{"formula": "BH2N(CH3)2* → BHN(CH3)2* + H* on Mo(110)", "xc": "optB88-vdW//rev-vdW-DF2", "remark": "the same calculation in rev-vdW-DF2 missed its lab check", "activation energy from the adsorbed reactant [eV]": 0.52, "saddle-point energy with respect to the gaseous reactant [eV]": -1.88}
{"formula": "reaction cyclo[CH(CH(CH3)2)CH2CH2CH(CH3)CH2CH2]* → cyclo[C(CH(CH3)2)CH2CH2CH(CH3)CH2CH2]* + H* on Ru(10-15)", "xc": "r2SCAN+rVV10//rev-vdW-DF2", "remark": "the same calculation in rev-vdW-DF2 missed its lab check", "activation energy from the adsorbed reactant [eV]": 0.71, "saddle-point energy with respect to the gaseous reactant [eV]": -0.99}
{"formula": "decomposition of adsorbed CFCO to adsorbed CF and adsorbed CO on the Rh(211) surface", "xc": "r2SCAN+rVV10//rev-vdW-DF2", "remark": "the same calculation in rev-vdW-DF2 missed its lab check; the slab's lower magnetic state isn't used", "activation energy from the adsorbed reactant [eV]": 0.78}